First-principles data

1. Co4Fe5Ge3O16 (Cm): DFT (r2SCAN) calculated density 5.62 g cm⁻³, formation energy ΔE_cp relative to the most competing phases 31 meV per atom, cohesive energy E_c 5.07 eV/atom
2. LiOs2P2 (I4/mmm): DFT (r2SCAN) calculated density 10.09 g cm⁻³, cohesive energy E_c 5.38 eV/atom, total DOS at the Fermi energy 0.547 per eV per atom